DFT results

1. zinc blende indium(III) phosphide, Mg_In-O_P associate, charge 0, atom: P with 3 In at 2.53 to 2.56 Å and 1 Mg at 2.57 Å, 2.6 Å from the defect: r²SCAN P Bader charge q (ground state) -1.03 e, Bader charge difference Δq of P (defective minus pristine crystal) -0.21 e